Simulation summary

compound	case	method	remark	result
an O vacancy near the interface of amorphous SiO2 on amorphous InGaZnO4 (model 2)	6.4 Å into the amorphous InGaZnO4 from interface 2, total charge 0, reaction: the O vacancy + H2 → 2 H on its cations	r²SCAN	one path at one site in one model; not checked against measurements	transition-state energy, ETS, with the bare neutral site and H2 in the gas phase as the energy zero 1.64 eV; final-state energy on the reaction path, measured from the unreacted neutral site and isolated H2 0.43 eV
normal Al-O bond near the interface of a-Al2O3 on a-InGaZn4O7	2.9 Å into the amorphous Al2O3 from interface 1, total charge 0, reaction: Al-O + H2 → Al-H + H-O	HISS	one path at one site in one model; not checked against measurements	transition-state energy, ETS, with the bare neutral site and H2 in the gas phase as the energy zero 1.34 eV; final-state energy on the reaction path, measured from the unreacted neutral site and isolated H2 1.16 eV
vacant O site near the boundary between non-crystalline HfO2 and non-crystalline InGaZnO4	0.5 Å into the amorphous InGaZnO4 from interface 2, total charge 0, reaction: the O vacancy + H2 → 2 H on its cations	HISS	one path at one site in one model; the H2 is bound to the site; not checked against measurements	transition-state energy, ETS, with the bare neutral site and H2 in the gas phase as the energy zero 1.34 eV; final-state energy on the reaction path, measured from the unreacted neutral site and isolated H2 0.40 eV
normal Zn-O bond near the interface of a-Al2O3 on a-InGa3Zn2O8	0.5 Å into the amorphous InGa3Zn2O8 from interface 2, total charge 0, reaction: Zn-O + H2 → Zn-H + H-O	HSE	one path at one site in one model; the H2 is bound to the site; not checked against measurements	transition-state energy, ETS, with the bare neutral site and H2 in the gas phase as the energy zero 1.25 eV; final-state energy on the reaction path, measured from the unreacted neutral site and isolated H2 0.99 eV
an O vacancy near the interface of amorphous HfO2 on amorphous InGaZn4O7	0.9 Å into the amorphous InGaZn4O7 from interface 2, total charge 0, reaction: the O vacancy + H2 → 2 H on its cations	HISS	one path at one site in one model; an end point may not be fully relaxed; more than one step, with one saddle converged; not checked against measurements	transition-state energy, ETS, with the bare neutral site and H2 in the gas phase as the energy zero 1.19 eV
vacant O site near the boundary between non-crystalline Al2O3 and non-crystalline In3GaZn2O8	1.4 Å into the amorphous Al2O3 from interface 2, total charge 0, reaction: the O vacancy + H2 → 2 H on its cations	HISS	one path at one site in one model; not checked against measurements	transition-state energy, ETS, with the bare neutral site and H2 in the gas phase as the energy zero 1.62 eV; final-state energy on the reaction path, measured from the unreacted neutral site and isolated H2 -0.89 eV
vacant O site near the boundary between non-crystalline HfO2 and non-crystalline SiO2	2.0 Å into the amorphous HfO2 from interface 1, total charge 0, reaction: among the atoms of the O vacancy + H2, a step that breaks Hf-H, Hf-O, Hf-H, Hf-O, Hf-O and Hf-H and forms Hf-O, Hf-H, Hf-O, Hf-O, Hf-O, Hf-O, Hf-H, Hf-H and O-Si	r2SCAN+rVV10	one path at one site in one model; a more direct path may be much lower; may include a change elsewhere in the stack; a doubtful saddle; no saddle lies above both ends; not checked against measurements	transition-state energy, ETS, with the bare neutral site and H2 in the gas phase as the energy zero 0.08 eV
normal Al-O bond near the interface of a-Al2O3 on a-InGaZnO4	0.8 Å into the amorphous Al2O3 from interface 2, total charge 0, reaction: Al-O + H2 → Al-H + H-O	r2SCAN+rVV10	one path at one site in one model; a doubtful saddle; no saddle lies above both ends; not checked against measurements	transition-state energy, ETS, with the bare neutral site and H2 in the gas phase as the energy zero 1.13 eV
vacant O site near the boundary between non-crystalline HfO2 and non-crystalline InGa3Zn2O8	0.7 Å into the amorphous InGa3Zn2O8 from interface 1, total charge 0, reaction: the O vacancy + H2 → 2 H on its cations	RPBE	one path at one site in one model; an end point may not be fully relaxed; more than one step, with one saddle converged; not checked against measurements	transition-state energy, ETS, with the bare neutral site and H2 in the gas phase as the energy zero 2.13 eV